Computed values

r²SCAN predicts that interphase-boundary diffusion of Mn along coincidence-matched Cu(111)/Al-terminated α-Al₂O₃(0001) (matched at 13:4 surface cells, rotated by 13.9°, Al2O3 strained by -4.2% and -4.2%) (remark: this method missed its lab check; an idealized interface; the cell's two interfaces act on each other across the thin layer) has an excess energy of Mn on a substitutional site over the most favorable Mn configuration there of 0.00 eV and an energy of interstitial or interstitialcy Mn above the most favourable Mn configuration there of 0.69 eV. r²SCAN gives boundary diffusion of Mn along the Σ5 (001) TGB in face-centered cubic Cu (remark: this method missed its lab check) an excess energy of Mn on a substitutional site over the most favorable Mn configuration there of 0.00 eV and an E(Mn_Cu + V_Cu pair) − E(most stable Mn state there) of 0.51 eV.